PBE+D3(BJ) predicts that monoclinic ordered Hf0.5Zr0.5Cl4 (P2) (+3% (001) biaxial strain, out-of-plane dimension fixed) has a mean distance to the nearest neighbour of 2.392 Å, a shortest distance from Cl to its first shell of neighbours of 2.312 Å and a longest distance from Cl to its first shell of neighbours of 2.684 Å.